* NaLi2F3 in I4/mmm, -1% uniaxial strain along [001]: SevenNet-l3i5 (machine-learned potential) total energy per atom referenced to zero strain 0.280 meV per atom, tension-positive uniaxial stress -0.886 GPa
* Al4GeSiS10 in Pmn2_1, orthorhombic, +1.6% biaxial strain parallel to (001): PET-OMat-S (machine-learned potential) total energy per atom referenced to zero strain 3.585 meV per atom, direction-averaged in-plane stress σ_ip (positive for tension) 1.623 GPa